Calculated properties

1. ScHfRh₂ [I4/mmm, #139], spin-orbit: if heavy: Eliashberg theory (on r2SCAN's linear response, with PBEsol's spin-orbit correction) coherence length ξ of the defect-free superconductor from r2SCAN, with any correction for spin-orbit interaction 508 nm, relative spread of the superconducting gap over the Fermi surface (r2SCAN, with any SOC correction) 98 %, λ × mean-squared phonon energy from r2SCAN (SOC correction included, if any) 114 meV²
2. LaRhSn [P6̄2m, #189]: Eliashberg theory (on r2SCAN's linear response, with PBEsol's spin-orbit correction) coherence length ξ of the defect-free superconductor from r2SCAN, with any correction for spin-orbit interaction 25 nm, λ × mean-squared phonon energy 139 meV², logarithmic average phonon frequency ω_log in r2SCAN, including any spin-orbit correction 10.7 meV
3. Sc₂WC₂ [C2/m, #12], spin-orbit: if heavy: Eliashberg theory (on r2SCAN's linear response, with PBEsol's spin-orbit correction) coherence length ξ of the defect-free superconductor from r2SCAN, with any correction for spin-orbit interaction 328 nm, λ × mean-squared phonon energy from r2SCAN (SOC correction included, if any) 822 meV²
4. Ta₅W [C2/m, #12]: Eliashberg theory (on r2SCAN's linear response, with PBEsol's spin-orbit correction) coherence length ξ of the defect-free superconductor from r2SCAN, with any correction for spin-orbit interaction 106 nm, λ × mean-squared phonon energy from r2SCAN (SOC correction included, if any) 161 meV², logarithmic average phonon frequency ω_log in r2SCAN, including any spin-orbit correction 13.3 meV
5. Ta₅Se₂ [I4/mmm, #139]: Eliashberg theory (on r2SCAN's linear response, with PBEsol's spin-orbit correction) coherence length ξ of the defect-free superconductor from r2SCAN, with any correction for spin-orbit interaction 55 nm, λ × mean-squared phonon energy from r2SCAN (SOC correction included, if any) 156 meV², logarithmic average phonon frequency ω_log in r2SCAN, including any spin-orbit correction 11.8 meV
6. IrGa₄Al [I4/mcm, #140]: Eliashberg theory (on r2SCAN's linear response, with PBEsol's spin-orbit correction) coherence length ξ of the defect-free superconductor from r2SCAN, with any correction for spin-orbit interaction 29 nm, λ × mean-squared phonon energy 239 meV², logarithmic average phonon frequency ω_log in r2SCAN, including any spin-orbit correction 12.6 meV
7. SnSbTe₃ [R3m, #160]: Eliashberg theory (on r2SCAN's linear response, with PBEsol's spin-orbit correction) coherence length ξ of the defect-free superconductor from r2SCAN, with any correction for spin-orbit interaction 123 nm, λ × mean-squared phonon energy from r2SCAN (SOC correction included, if any) 54 meV², logarithmic average phonon frequency ω_log in r2SCAN, including any spin-orbit correction 6.4 meV
8. AuSb [P6₃/mmc, #194], spin-orbit: if heavy: Eliashberg theory (on r2SCAN's linear response, with PBEsol's spin-orbit correction) coherence length ξ of the defect-free superconductor from r2SCAN, with any correction for spin-orbit interaction 252 nm, relative spread of the superconducting gap over the Fermi surface (r2SCAN, with any SOC correction) 22 %, λ × mean-squared phonon energy from r2SCAN (SOC correction included, if any) 63 meV²
9. Ta₃Te₄ [P6₃/m, #176]: Eliashberg theory (on r2SCAN's linear response, with PBEsol's spin-orbit correction) coherence length ξ of the defect-free superconductor from r2SCAN, with any correction for spin-orbit interaction 75 nm, λ × mean-squared phonon energy from r2SCAN (SOC correction included, if any) 88 meV², logarithmic average phonon frequency ω_log in r2SCAN, including any spin-orbit correction 7.6 meV
10. Nb3AuZn [I4mm], spin-orbit: if heavy: Eliashberg theory (on r2SCAN's linear response, with PBEsol's spin-orbit correction) coherence length ξ of the defect-free superconductor from r2SCAN, with any correction for spin-orbit interaction 561 nm, λ × mean-squared phonon energy from r2SCAN (SOC correction included, if any) 162 meV²
11. Ta₃AlB₈ [P6/mmm, #191]: Eliashberg theory (on r2SCAN's linear response, with PBEsol's spin-orbit correction) coherence length ξ of the defect-free superconductor from r2SCAN, with any correction for spin-orbit interaction 130 nm, λ × mean-squared phonon energy from r2SCAN (SOC correction included, if any) 1219 meV², logarithmic average phonon frequency ω_log in r2SCAN, including any spin-orbit correction 25.6 meV
12. SrSn₃ [R3̄m, #166]: Eliashberg theory (on r2SCAN's linear response, with PBEsol's spin-orbit correction) coherence length ξ of the defect-free superconductor from r2SCAN, with any correction for spin-orbit interaction 160 nm, λ × mean-squared phonon energy from r2SCAN (SOC correction included, if any) 60 meV², logarithmic average phonon frequency ω_log in r2SCAN, including any spin-orbit correction 7.5 meV
13. Nb5Bi [Cmmm]: Eliashberg theory (on r2SCAN's linear response, with PBEsol's spin-orbit correction) coherence length ξ of the defect-free superconductor from r2SCAN, with any correction for spin-orbit interaction 246 nm, λ × mean-squared phonon energy from r2SCAN (SOC correction included, if any) 175 meV², logarithmic average phonon frequency ω_log in r2SCAN, including any spin-orbit correction 16.0 meV